When NaAgGa2Te4 [I-4] is calculated with PET-OMat-S (machine-learned potential), the lowest optical phonon frequency at Γ (imaginary shown as negative) is 25.08 1/cm. When tetragonal ZnPbMg2Se4 [I-42m, No. 121] is calculated with GGA-PBEsol, the lowest optical phonon frequency at Γ (imaginary shown as negative) is 48.82 1/cm, the direction-averaged optical dielectric constant is 6.676, the mean long-wavelength refractive index is 2.584 and the double refraction (ne − no) is -0.165. We ran SevenNet-0 (machine-learned potential) on cubic RuTiK2C6 [Fm-3m, No. 225] and found that its lowest optical phonon frequency at Γ (imaginary shown as negative) is -138.6 1/cm. We ran EAM (force field) on rhombohedral Al3PtTa2 [R-3m, No. 166] (remark: doubtful: it relaxed to a cell whose proportions differ from the given one's by over 8%) and found that its lowest optical phonon frequency at Γ (imaginary shown as negative) is -46.79 1/cm.